{"compound": "orthorhombic BaF4OTi", "space_group": "Pbcm", "system": "holes in the valence band", "method": "HSE06 + SOC", "maximum PF/τ at 300 K [×10¹⁰ W/(m K² s)]": 15, "maximum PF/τ at 600 K [×10¹⁰ W/(m K² s)]": 22, "maximum PF/τ at 900 K [×10¹⁰ W/(m K² s)]": 26}